Computed values

LaYO3(10-11) surface (space group P6/mmm, No. 191), t_film = 16.2 Å by DFT-HSE06 -> calculated band gap 3.41 eV
Co2ZnGe(110) surface (space group P4/mmm, No. 123), t_film = 10.0 Å by HISS (remark: doubtful: it includes the strain energy of another functional's geometry) -> surface formation energy 1.52 J/m^2
Ca3Zr3Te3S2O16 (space group P1, No. 1), small pair separation by DFT-HSE06 -> a 7.044 Å, unit-cell edge length b 7.755 Å, cell length c 7.905 Å, closest separation of the S atom pair 3.052 Å
Hf5Fe4Zn (space group P4/mmm, No. 123) by PET-OMat-S (machine-learned potential) -> bulk modulus B_0 144 GPa
Sc5IrNi4 (space group P4/mmm, No. 123) by DFT-PBEsol -> V/N 15.4 Å3/atom
WFe2Al(110) surface (space group P4/mmm, No. 123), t_film = 4.0 Å by r2SCAN+SOC -> net spin moment 1.12 μ_B/atom
Ti4In3 (space group P6_3/m, No. 176) by PET-OMat-S (machine-learned potential) -> elastic stiffness c44 24.51 GPa, Poisson's ratio ν_H in the Hill approximation 0.355, speed of sound (longitudinal, polycrystalline) 4.418 km s⁻¹, polycrystalline shear wave velocity 2.095 km s⁻¹, elastic-constant Debye temperature T_D 261.3 K
Ta3V3Pt2 (space group R32, No. 155) by MACE-MPA-0 (machine-learned potential) -> Voigt–Reuss–Hill shear modulus 101.0 GPa, modulus of elasticity (Hill average) 265.9 GPa, frequency of the highest optical mode at Γ in the computed cell 228.3 cm^-1, mixing energy relative to V3Pt and Ta3Pt in the Pm-3n structure -5.443 meV per atom, Poisson's ratio ν_H in the Hill approximation 0.316, speed of sound (longitudinal, polycrystalline) 5.136 km s⁻¹
Ti5Nb5Si6 (space group Cm, No. 8), V_Si^{×} (site 2 of 4), 48 atoms/cell by HSE12 -> DOS near E_F (about ±0.4 eV) 0.473 states/eV per atom
CaLaPd4Ga2, (11-20) film, about 9 Å thick, with Sr for the outermost Ca by DFT-HSE06 -> calculated band gap 0.00 eV
PuI3 (space group Cmcm, No. 63), atomically thin sheet, number of layers: 1 by r2SCAN+D3(BJ) -> heat of formation -1.64 eV atom⁻¹
VCo8 (space group I4/mmm, No. 139) by MACE-MPA-0 (machine-learned potential) -> V/N 11.0 Å3/atom
Rb2SrSn2Se4 (space group C2/m, No. 12), I_Se (7-fold site), substitution level 1/12 by DFT-HSE06 -> calculated largest energy gap near the Fermi level 0.822 eV, calculated energy gap between occupied and unoccupied states 0.822 eV, total spin magnetic moment of the cell 1 μB, maximum site-projected spin moment 0.266 μB
Sc3Co2Pd(110) surface (space group P4/mmm, No. 123), t_film = 4.4 Å by BEEF-vdW -> workfunction 3.64 eV
ZrTiNi2Ge2 (space group P-4m2) by DFT-r2SCAN -> V/N 15.8 Å3/atom
Ba3Pd2Ag7 (space group R-3m) by DFT-r2SCAN -> DOS near E_F (about ±0.4 eV) 0.442 states/eV per atom